{"compound": "amorphous Si3N4, surface groups: 4.3 NH2/nm² + 4.3 NH/nm²", "system": "MoCl5 adsorbed on a full inhibitor layer of phenol (bound by phenol → C6H5O* + H*; 1.7 per nm²), 1.16 nm² cell, gas at 10 Pa", "method": "transition-state theory on rev-vdW-DF2//r²SCAN+rVV10", "remark": "not checked against measurements; one patch of a glass that a learned potential made; the slab has a lower form; with estimated vibrations", "log10 of the equilibrium fractional coverage by the intact molecule, ignoring reactions (400 °C)": -4.8}
{"compound": "α-cristobalite SiO2(101) slab with 4.9 Si-H terminations per nm² of surface", "system": "Mo(CO)6 adsorbed, 1.63 nm² cell, gas at 10 Pa", "method": "transition-state theory on rev-vdW-DF2//r²SCAN+rVV10", "remark": "not checked against measurements", "log10 of the equilibrium fractional coverage by the intact molecule, ignoring reactions (250 °C)": -10.3}
{"compound": "bare tungsten(110)", "system": "tetraisopropoxohafnium adsorbed on a full inhibitor layer of butanethiol (bound by BuSH → C4H9S* + ½ H2; 6.1 per nm²), less one molecule per cell,, 1.48 nm² cell, gas at 10 Pa", "method": "transition-state theory on optB88-vdW//r²SCAN+rVV10", "remark": "not checked against measurements; the reference layer relaxed to a lower form; with estimated vibrations", "log10 of the equilibrium fractional coverage by the intact molecule, ignoring reactions (250 °C)": -6.8}
{"compound": "bare copper(111)", "system": "tetrakis(dimethylamido)hafnium adsorbed on a full inhibitor layer of butanoic acid (bound by nPrCOOH → C4H7O2* + ½ H2; 6.1 per nm²), 1.48 nm² cell, gas at 10 Pa", "method": "transition-state theory on r²SCAN+rVV10", "remark": "not checked against measurements; with estimated vibrations", "log10 of the equilibrium fractional coverage by the intact molecule, ignoring reactions (250 °C)": -10.3}
{"compound": "clean (100)-oriented TiN surface", "system": "H2 adsorbed on a full inhibitor layer of pyrrole (bound by pyrrole → C4H4N* + ½ H2; 3.9 per nm²), 1.78 nm² cell, gas at 10 Pa", "method": "transition-state theory on rev-vdW-DF2//r²SCAN+rVV10", "remark": "r2SCAN+rVV10 missed its lab check on layers' densities and losses; includes a rearrangement of the surface", "log10 of the equilibrium fractional coverage by the intact molecule, ignoring reactions (250 °C)": -9.9}
{"compound": "a-HfO2 (6.7 OH/nm²)", "system": "tetrakis(dimethylamido)hafnium adsorbed on a full inhibitor layer of dichlorodimethylsilane (bound by SiMe2Cl2 + H* → SiC2H6Cl* + HCl; 3.3 per nm²), 1.19 nm² cell, gas at 10 Pa", "method": "transition-state theory on HSE06-D3(BJ)//r²SCAN+rVV10", "remark": "not checked against measurements; one patch of a glass that a learned potential made; with estimated vibrations", "log10 of the equilibrium fractional coverage by the intact molecule, ignoring reactions (250 °C)": -8.5}
{"compound": "Mo(110), with half a layer of O in threefold hollows (2×1)", "system": "HfCl4 adsorbed on a full inhibitor layer of (dimethylamino)trimethylsilane (bound by SiMe3(NMe2) → SiC3H9* + C2H6N*; 1.1 per nm²), 1.82 nm² cell, gas at 10 Pa", "method": "transition-state theory on r²SCAN+rVV10", "remark": "not checked against measurements; with estimated vibrations", "log10 of the equilibrium fractional coverage by the intact molecule, ignoring reactions (250 °C)": -0.9}
{"compound": "bare ruthenium(0001)", "system": "RuO4 adsorbed on a full inhibitor layer of 1-octanethiol (bound by OctSH → C8H17S* + ½ H2; 5.7 per nm²), less one molecule per cell,, 1.57 nm² cell, gas at 10 Pa", "method": "transition-state theory on rev-vdW-DF2//r²SCAN+rVV10", "remark": "not checked against measurements; its electronic state is in doubt; the reference layer relaxed to a lower form; with estimated vibrations", "log10 of the equilibrium fractional coverage by the intact molecule, ignoring reactions (250 °C)": 0.0}
{"compound": "wurtzite-structure (B4) CoO(0001) with 5.7 bridging OH per nm², standing in for the native oxide of cobalt", "system": "tetrakis(dimethylamido)hafnium adsorbed on a full inhibitor layer of (dimethylamino)trimethylsilane (bound by SiMe3(NMe2) + H* → SiC3H9* + C2H7N; 2.8 per nm²), less one molecule per cell,, 1.40 nm² cell, gas at 10 Pa", "method": "transition-state theory on r²SCAN+rVV10", "remark": "not checked against measurements; with estimated vibrations", "log10 of the equilibrium fractional coverage by the intact molecule, ignoring reactions (250 °C)": -13.0}
{"compound": "Si(100)-2×1 fully covered by H–Si–Si–NH2 dimers with the same orientation along the row", "system": "MoOCl4 adsorbed, 1.18 nm² cell, gas at 10 Pa", "method": "transition-state theory on HSE06-D3(BJ)//r²SCAN+rVV10", "remark": "not checked against measurements; an electron probably moves on adsorption", "log10 of the equilibrium fractional coverage by the intact molecule, ignoring reactions (250 °C)": 0.0}
{"compound": "Si0.5Ge0.5(100) carrying OH on the Si and H on the Ge of each dimer, alternately on either side of the row", "system": "bis(ethylcyclopentadienyl)ruthenium adsorbed on a full inhibitor layer of (dimethylamino)trimethylsilane (bound by SiMe3(NMe2) + H* → SiC3H9* + C2H7N; 3.3 per nm²), 1.22 nm² cell, gas at 10 Pa", "method": "transition-state theory on ωB97M-V//r²SCAN+rVV10", "remark": "not checked against measurements; one random arrangement of the alloy; with estimated vibrations", "log10 of the equilibrium fractional coverage by the intact molecule, ignoring reactions (250 °C)": -9.0}
{"compound": "non-crystalline Al2O3 with an areal fluorine density of 7.2 atoms nm⁻²", "system": "(1-ethyl-1,4-cyclohexadiene)(ethylbenzene)ruthenium adsorbed, 1.11 nm² cell, gas at 10 Pa", "method": "transition-state theory on ωB97M-V//r²SCAN+rVV10", "remark": "not checked against measurements; one patch of a glass that a learned potential made; the slab has a lower form", "log10 of the equilibrium fractional coverage by the intact molecule, ignoring reactions (250 °C)": -1.3}